First-principles data

r2SCAN meta-GGA predicts that hydrogen interstitial defect in amorphous In-Ga-Zn oxide of metal composition In:Ga:Zn = 1:3:2 (O–(2 In, 1 Ga) sites, mean value) (remark: a learned potential made the glass; not checked against measurements) has an energy relative to the average O site (charge +1) of -0.15 eV.
r2SCAN meta-GGA gives a Zn atom (bonded to 4 O; 3.22 Å from the defect) at an O vacancy holding one H (charge +1; as H on metal; the missing O was bonded to 3 In and 1 Ga; nearest metals In at 2.0 Å, In at 2.2 Å, In at 2.3 Å, Ga at 2.8 Å and Zn at 3.2 Å) in amorphous InGaZnO_x (In/Ga/Zn molar ratio 3/1/2) (remark: such values missed their lab check; a learned potential made the glass) a quadrupole coupling C_Q of ⁶⁷Zn of 12.9 MHz and a field-gradient asymmetry η of 0.42.